[DFT (PBEsol)] InGaAlP3 in #156: hole mass (harmonic mean over directions) = 0.235 m_e, shear modulus (Hill average) = 42.03 GPa, Young's modulus (Hill average) = 106.9 GPa, elastic constant C11 = 140.1 GPa, elastic constant C12 = 49.10 GPa
[HSE03] LaCu4In in Cmmm: lowest optical phonon at the zone centre (negative if imaginary) = 65.40 cm⁻¹